We ran WC on PdCu4Sn [F-43m] and found that its DOS within ~0.2 eV of EF is 0.484 states/eV per atom. We ran HSE on La4Hf3ZrGe4 [C2/m] and found that its volume per atom is 25.4 Å3/atom. We ran LAK on KAgAlGaS4 [I-4] (remark: doubtful: it includes the strain energy of another functional's geometry) and found that its E_form is -1.02 eV/atom. When HfTe2S [P21/m] is calculated with r2SCAN+D3(BJ) (remark: without LO-TO splitting), the highest-frequency Γ mode without LO–TO splitting is 286 cm^-1. When NiPd3In8 [Pm-3m] is calculated with MACE-MPA-0 (machine-learned potential), the speed of sound (shear waves, polycrystal) is 1.811 km/s and the elastic Debye temperature θD is 215.5 K. We ran r²SCAN on CdHgS2 [P3m1] (4 + 4 superlattice) and found that its volume per atom is 25.7 Å3/atom. When HfRuIrSi2 [I-4m2] is calculated with HSE (remark: without LO-TO splitting), the highest-frequency Γ mode without LO–TO splitting is 559 cm^-1. When Be2V [P63/mmc] (on the lattice of Be2Mo) is calculated with GGA-PBEsol, the basal-plane resistivity due to electron-phonon scattering at 300 K is 47.31 micro-ohm cm, the phonon-limited electrical resistivity ρc at 300 K is 28.35 micro-ohm cm, the λe-ph is 0.171 and the electron mean free path at 300 K is 7.168 nm.